Calculated properties

At the PBE+D3(BJ) level, 1T-nickel ditelluride (-0.75% biaxial strain parallel to (101̄0)) shows a lowest zone-center optical phonon frequency (negative if imaginary) of 83.50 cm⁻¹.

At the PBEsol level, anatase-type SnO2 (space group I41/amd) (on the lattice of ZrO2) shows a lowest zone-center optical phonon frequency (negative if imaginary) of 145.5 cm⁻¹.

At the Stillinger-Weber (force field) level, CdHg4S5 (space group R3m) shows a lowest zone-center optical phonon frequency (negative if imaginary) of 33.76 cm⁻¹.

According to PET-OMat-S (machine-learned potential), MgGeSi₂N₄ (space group I4̄) has a lowest zone-center optical phonon frequency (negative if imaginary) of 99.87 cm⁻¹.

According to PET-OMAD-S (machine-learned potential), Ga₂NP (space group P3m1) (in the Al₂NP lattice) has a lowest zone-center optical phonon frequency (negative if imaginary) of 87.93 cm⁻¹.

At the LDA level, lanthanum(III) oxide (space group P3̄m1) (+1.2% biaxial strain parallel to (101̄0)) shows a lowest zone-center optical phonon frequency (negative if imaginary) of 105.8 cm⁻¹.

At the SevenNet-0 (machine-learned potential) level, SnHfSi₂Se₈ (space group Pmmm) (remark: doubtful: it relaxed to a cell whose proportions differ from the given one's by over 8%) shows a lowest zone-center optical phonon frequency (negative if imaginary) of -170.5 cm⁻¹.

At the SevenNet-l3i5 (machine-learned potential) level, ZnGe₂O₅ (space group Cmcm) shows a lowest zone-center optical phonon frequency (negative if imaginary) of 92.51 cm⁻¹.

At the PBEsol level, an ultrathin sheet of CdTiCl₆ (ε_biax = +0.8% in plane) shows a lowest zone-center optical phonon frequency (negative if imaginary) of 36.34 cm⁻¹.

At the PET-OMat-S (machine-learned potential) level, VN (space group P63/mmc) (-2% biaxial strain in the (0001) plane) shows a lowest zone-center optical phonon frequency (negative if imaginary) of 244.5 cm⁻¹.

At the PET-OMat-S (machine-learned potential) level, AuGa2AlP4 (space group Pm) shows a lowest zone-center optical phonon frequency (negative if imaginary) of 61.21 cm⁻¹.

According to PBEsol, SrPbZr2O6 (space group I-42m) (-3% biaxial strain in the (001) plane) has a lowest zone-center optical phonon frequency (negative if imaginary) of -53.71 cm⁻¹.